DFT results

According to r2SCAN, Ag2CuInS4 [I-4, tetragonal] has a phonon free energy Fph(50 K) of 31 meV per atom, a phonon free energy Fph(100 K) of 26 meV per atom, a phonon free energy Fph(200 K) of 4 meV per atom, a phonon free energy Fph(298 K) of -29 meV per atom, a phonon free energy Fph(600 K) of -171 meV per atom and a phonon free energy Fph(1000 K) of -419 meV per atom. At the r²SCAN+rVV10 level, Cs3TaS4 [Pnma, orthorhombic] shows a phonon free energy Fph(50 K) of 25 meV per atom, a phonon free energy Fph(100 K) of 17 meV per atom, a phonon free energy Fph(200 K) of -12 meV per atom, a phonon free energy Fph(298 K) of -51 meV per atom, a phonon free energy Fph(600 K) of -216 meV per atom and a phonon free energy Fph(1000 K) of -494 meV per atom. At the r2SCAN level, NiSi [Pmmn, orthorhombic] shows a phonon free energy Fph(50 K) of 47 meV per atom, a phonon free energy Fph(100 K) of 45 meV per atom, a phonon free energy Fph(200 K) of 35 meV per atom, a phonon free energy Fph(298 K) of 15 meV per atom, a phonon free energy Fph(600 K) of -87 meV per atom and a phonon free energy Fph(1000 K) of -280 meV per atom. At the r2SCAN level, Y2VO4(PO4) [I-4m2, tetragonal] shows a phonon free energy Fph(50 K) of 81 meV per atom, a phonon free energy Fph(100 K) of 80 meV per atom, a phonon free energy Fph(200 K) of 72 meV per atom, a phonon free energy Fph(298 K) of 57 meV per atom, a phonon free energy Fph(600 K) of -21 meV per atom and a phonon free energy Fph(1000 K) of -178 meV per atom. According to r²SCAN+rVV10, CuPt2F12 [P-1, triclinic] has a phonon free energy Fph(50 K) of 57 meV per atom, a phonon free energy Fph(100 K) of 55 meV per atom, a phonon free energy Fph(200 K) of 42 meV per atom, a phonon free energy Fph(298 K) of 22 meV per atom, a phonon free energy Fph(600 K) of -78 meV per atom and a phonon free energy Fph(1000 K) of -267 meV per atom. At the r2SCAN level, Gd6OsO12 [R-3, rhombohedral] shows a phonon free energy Fph(50 K) of 57 meV per atom, a phonon free energy Fph(100 K) of 55 meV per atom, a phonon free energy Fph(200 K) of 43 meV per atom, a phonon free energy Fph(298 K) of 24 meV per atom, a phonon free energy Fph(600 K) of -74 meV per atom and a phonon free energy Fph(1000 K) of -260 meV per atom. At the r2SCAN level, NiGe3P4 [I-42m, tetragonal] shows a phonon free energy Fph(50 K) of 48 meV per atom, a phonon free energy Fph(100 K) of 45 meV per atom, a phonon free energy Fph(200 K) of 33 meV per atom, a phonon free energy Fph(298 K) of 12 meV per atom, a phonon free energy Fph(600 K) of -93 meV per atom and a phonon free energy Fph(1000 K) of -291 meV per atom. At the r²SCAN+U level, NiGeF6 [R-3, rhombohedral] shows a phonon free energy Fph(50 K) of 61 meV per atom, a phonon free energy Fph(100 K) of 59 meV per atom, a phonon free energy Fph(200 K) of 50 meV per atom, a phonon free energy Fph(298 K) of 33 meV per atom, a phonon free energy Fph(600 K) of -57 meV per atom and a phonon free energy Fph(1000 K) of -233 meV per atom. At the r2SCAN level, Pt2Sc2O7 [Fd-3m] shows a phonon free energy Fph(50 K) of 74 meV per atom, a phonon free energy Fph(100 K) of 73 meV per atom, a phonon free energy Fph(200 K) of 66 meV per atom, a phonon free energy Fph(298 K) of 53 meV per atom, a phonon free energy Fph(600 K) of -23 meV per atom and a phonon free energy Fph(1000 K) of -179 meV per atom. According to r2SCAN, orthorhombic CaNbO3 has a phonon free energy Fph(50 K) of 60 meV per atom, a phonon free energy Fph(100 K) of 59 meV per atom, a phonon free energy Fph(200 K) of 50 meV per atom, a phonon free energy Fph(298 K) of 33 meV per atom, a phonon free energy Fph(600 K) of -56 meV per atom and a phonon free energy Fph(1000 K) of -230 meV per atom. According to r²SCAN+rVV10, Na3Tl3CaI8 [R-3m, rhombohedral] has a phonon free energy Fph(50 K) of 11 meV per atom, a phonon free energy Fph(100 K) of 0.0 meV per atom, a phonon free energy Fph(200 K) of -38 meV per atom, a phonon free energy Fph(298 K) of -88 meV per atom, a phonon free energy Fph(600 K) of -287 meV per atom and a phonon free energy Fph(1000 K) of -611 meV per atom. At the r²SCAN+rVV10 level, EuAl2Se4 [Cccm] shows a phonon free energy Fph(50 K) of 33 meV per atom, a phonon free energy Fph(100 K) of 28 meV per atom, a phonon free energy Fph(200 K) of 7 meV per atom, a phonon free energy Fph(298 K) of -24 meV per atom, a phonon free energy Fph(600 K) of -162 meV per atom and a phonon free energy Fph(1000 K) of -404 meV per atom. At the r2SCAN level, KNaEuTaO5 [P4/nmm, tetragonal] shows a phonon free energy Fph(50 K) of 56 meV per atom, a phonon free energy Fph(100 K) of 54 meV per atom, a phonon free energy Fph(200 K) of 41 meV per atom, a phonon free energy Fph(298 K) of 20 meV per atom, a phonon free energy Fph(600 K) of -82 meV per atom and a phonon free energy Fph(1000 K) of -274 meV per atom. At the r2SCAN level, MgSi16O32 [P2/m, monoclinic] shows a phonon free energy Fph(50 K) of 102 meV per atom, a phonon free energy Fph(100 K) of 101 meV per atom, a phonon free energy Fph(200 K) of 93 meV per atom, a phonon free energy Fph(298 K) of 80 meV per atom, a phonon free energy Fph(600 K) of 11 meV per atom and a phonon free energy Fph(1000 K) of -131 meV per atom. According to r2SCAN, BaTaSbO6 [P-31c, trigonal] has a phonon free energy Fph(50 K) of 65 meV per atom, a phonon free energy Fph(100 K) of 63 meV per atom, a phonon free energy Fph(200 K) of 51 meV per atom, a phonon free energy Fph(298 K) of 32 meV per atom, a phonon free energy Fph(600 K) of -62 meV per atom and a phonon free energy Fph(1000 K) of -242 meV per atom. According to r2SCAN, ZnScAlS4 [Imma, orthorhombic] has a phonon free energy Fph(50 K) of 44 meV per atom, a phonon free energy Fph(100 K) of 42 meV per atom, a phonon free energy Fph(200 K) of 29 meV per atom, a phonon free energy Fph(298 K) of 7 meV per atom, a phonon free energy Fph(600 K) of -102 meV per atom and a phonon free energy Fph(1000 K) of -304 meV per atom. At the r2SCAN level, Tb3CuSnS7 [P63, hexagonal] shows a phonon free energy Fph(50 K) of 35 meV per atom, a phonon free energy Fph(100 K) of 31 meV per atom, a phonon free energy Fph(200 K) of 12 meV per atom, a phonon free energy Fph(298 K) of -17 meV per atom, a phonon free energy Fph(600 K) of -147 meV per atom and a phonon free energy Fph(1000 K) of -380 meV per atom. At the r2SCAN level, CeMg2Si2-type BaPd2As2 shows a phonon free energy Fph(50 K) of 20 meV per atom, a phonon free energy Fph(100 K) of 13 meV per atom, a phonon free energy Fph(200 K) of -14 meV per atom, a phonon free energy Fph(298 K) of -54 meV per atom, a phonon free energy Fph(600 K) of -219 meV per atom and a phonon free energy Fph(1000 K) of -497 meV per atom. According to r2SCAN, MnGa2S4 [P-42m, tetragonal] has a phonon free energy Fph(50 K) of 41 meV per atom, a phonon free energy Fph(100 K) of 38 meV per atom, a phonon free energy Fph(200 K) of 23 meV per atom, a phonon free energy Fph(298 K) of -2 meV per atom, a phonon free energy Fph(600 K) of -119 meV per atom and a phonon free energy Fph(1000 K) of -333 meV per atom. According to r2SCAN, MgCr4Se8 [F-43m, cubic] has a phonon free energy Fph(50 K) of 30 meV per atom, a phonon free energy Fph(100 K) of 26 meV per atom, a phonon free energy Fph(200 K) of 7 meV per atom, a phonon free energy Fph(298 K) of -24 meV per atom, a phonon free energy Fph(600 K) of -160 meV per atom and a phonon free energy Fph(1000 K) of -400 meV per atom. At the r²SCAN+rVV10 level, BiIn2Se4 [P4/nnc, tetragonal] shows a phonon free energy Fph(50 K) of 21 meV per atom, a phonon free energy Fph(100 K) of 14 meV per atom, a phonon free energy Fph(200 K) of -13 meV per atom, a phonon free energy Fph(298 K) of -52 meV per atom, a phonon free energy Fph(600 K) of -216 meV per atom and a phonon free energy Fph(1000 K) of -493 meV per atom. According to r2SCAN, M-TbTaO4 has a phonon free energy Fph(50 K) of 67 meV per atom, a phonon free energy Fph(100 K) of 65 meV per atom, a phonon free energy Fph(200 K) of 55 meV per atom, a phonon free energy Fph(298 K) of 38 meV per atom, a phonon free energy Fph(600 K) of -50 meV per atom and a phonon free energy Fph(1000 K) of -223 meV per atom. According to r²SCAN+rVV10, CsOsH2Br8 [P-1] has a phonon free energy Fph(50 K) of 44 meV per atom, a phonon free energy Fph(100 K) of 36 meV per atom, a phonon free energy Fph(200 K) of 8 meV per atom, a phonon free energy Fph(298 K) of -30 meV per atom, a phonon free energy Fph(600 K) of -187 meV per atom and a phonon free energy Fph(1000 K) of -452 meV per atom. At the r²SCAN+rVV10 level, Ba5Bi3O [I4/mcm, tetragonal] shows a phonon free energy Fph(50 K) of 16 meV per atom, a phonon free energy Fph(100 K) of 6 meV per atom, a phonon free energy Fph(200 K) of -29 meV per atom, a phonon free energy Fph(298 K) of -75 meV per atom, a phonon free energy Fph(600 K) of -261 meV per atom and a phonon free energy Fph(1000 K) of -567 meV per atom. At the r2SCAN level, YCoGe2 [Cmcm, orthorhombic] shows a phonon free energy Fph(50 K) of 31 meV per atom, a phonon free energy Fph(100 K) of 27 meV per atom, a phonon free energy Fph(200 K) of 9 meV per atom, a phonon free energy Fph(298 K) of -21 meV per atom, a phonon free energy Fph(600 K) of -154 meV per atom and a phonon free energy Fph(1000 K) of -390 meV per atom. At the r2SCAN level, InSiP3 [Pnma, orthorhombic] shows a phonon free energy Fph(50 K) of 49 meV per atom, a phonon free energy Fph(100 K) of 47 meV per atom, a phonon free energy Fph(200 K) of 33 meV per atom, a phonon free energy Fph(298 K) of 11 meV per atom, a phonon free energy Fph(600 K) of -96 meV per atom and a phonon free energy Fph(1000 K) of -295 meV per atom. According to r2SCAN, Sm3SbO3 [C2/m] has a phonon free energy Fph(50 K) of 42 meV per atom, a phonon free energy Fph(100 K) of 38 meV per atom, a phonon free energy Fph(200 K) of 22 meV per atom, a phonon free energy Fph(298 K) of -5 meV per atom, a phonon free energy Fph(600 K) of -126 meV per atom and a phonon free energy Fph(1000 K) of -346 meV per atom. At the r2SCAN level, Y2PdO4 [Pbca, orthorhombic] shows a phonon free energy Fph(50 K) of 60 meV per atom, a phonon free energy Fph(100 K) of 58 meV per atom, a phonon free energy Fph(200 K) of 48 meV per atom, a phonon free energy Fph(298 K) of 31 meV per atom, a phonon free energy Fph(600 K) of -61 meV per atom and a phonon free energy Fph(1000 K) of -238 meV per atom. According to r²SCAN+rVV10, BaLaCuTe2Se [Cmcm, orthorhombic] has a phonon free energy Fph(50 K) of 17 meV per atom, a phonon free energy Fph(100 K) of 10 meV per atom, a phonon free energy Fph(200 K) of -20 meV per atom, a phonon free energy Fph(298 K) of -61 meV per atom, a phonon free energy Fph(600 K) of -233 meV per atom and a phonon free energy Fph(1000 K) of -521 meV per atom. According to r2SCAN, high-temperature Y(BH4)3 has a phonon free energy Fph(50 K) of 210 meV per atom, a phonon free energy Fph(100 K) of 209 meV per atom, a phonon free energy Fph(200 K) of 205 meV per atom, a phonon free energy Fph(298 K) of 198 meV per atom, a phonon free energy Fph(600 K) of 156 meV per atom and a phonon free energy Fph(1000 K) of 66 meV per atom. At the r2SCAN level, KNaLaTaO5 [P4/nmm, tetragonal] shows a phonon free energy Fph(50 K) of 55 meV per atom, a phonon free energy Fph(100 K) of 53 meV per atom, a phonon free energy Fph(200 K) of 40 meV per atom, a phonon free energy Fph(298 K) of 18 meV per atom, a phonon free energy Fph(600 K) of -85 meV per atom and a phonon free energy Fph(1000 K) of -279 meV per atom. According to r²SCAN+rVV10, TlGeI3 [Pnma, orthorhombic] has a phonon free energy Fph(50 K) of 9 meV per atom, a phonon free energy Fph(100 K) of -3 meV per atom, a phonon free energy Fph(200 K) of -44 meV per atom, a phonon free energy Fph(298 K) of -96 meV per atom, a phonon free energy Fph(600 K) of -303 meV per atom and a phonon free energy Fph(1000 K) of -637 meV per atom.